Crystal	Symmetry	Case	Theory	Remark	Surface energy [J/m2]	lab value
cubic K2PtBr6(111) slab	Fm-3m	5.8 Å thick layer	PW91	doubtful: it includes the strain energy of another functional's geometry	0.04	-
Fe3PtNi2(100) slab	Cmmm	7.3 Å thick layer	EAM (force field)	-	2.11	-
FeB-type TiSi	Pnma	(010) surface, 3.6 Å film	LDA	-	2.33	-
R-MnO2(001) slab	-	4.6 Å thick layer	PET-OMat-S (machine-learned potential)	not the ground state	0.65	-
zinc-blende GaP(110) slab	F-43m	7.7 Å thick layer	PBE+D3(BJ)	doubtful: it includes the strain energy of another functional's geometry	1.05	surface energy = 1.5 J/m² (single crystal, (110) face, indentation bend fracture)
VTaC2(10-10) slab	R-3m	5.2 Å thick layer	LDA	-	3.83	-
Rh2O3(0001) slab	R-3c	9.4 Å thick layer	WC	-	1.61	-
CsO3Cl(100) slab	Pmn21	9.8 Å thick layer	r2SCAN	doubtful: it includes the strain energy of another functional's geometry	0.18	-
In2NP(100) slab	Pmn21	7.6 Å thick layer	PBE	doubtful: it includes the strain energy of another functional's geometry	0.66	-
Au2CdHfSn2(11-20) slab	R3m	6.9 Å thick layer	PBE	-	0.92	-
h-BN-type MgO(0001) slab	-	8.5 Å thick layer	MACE-MPA-0 (machine-learned potential)	-	0.77	MgO (phase not stated): surface energy = 1.2 J/m² (single crystal, effective cleavage initiation energy, approximate mean, precracked and tested at 77 K, double-cantilever beam cleavage)
potarite (PdHg)	P4/mmm	(110) surface, 12.7 Å film	PBEsol	doubtful: it includes the strain energy of another functional's geometry	1.00	-
MoGeSi(110) slab	I4mm	6.9 Å thick layer	PBEsol	-	2.17	-
LiCuBr2(100) slab	Pmn21	6.0 Å thick layer	PBE	doubtful: it includes the strain energy of another functional's geometry	0.06	-
β-MoB2	R-3m	(11-20) surface, 6.0 Å film	PBE	-	2.98	-
FeRu(110) slab	P4/mmm	9.1 Å thick layer	PBE	doubtful: it includes the strain energy of another functional's geometry	3.14	-